{"compound": "Al2Ga2SiO8", "space_group": "C2/m, #12", "method": "hybrid DFT (HSE06)", "remark": "doubtful: it includes the strain energy of another functional's geometry", "energy of mixing from Al4SiO8 and Ga4SiO8 in the C2/m structure [meV/atom]": -10.11}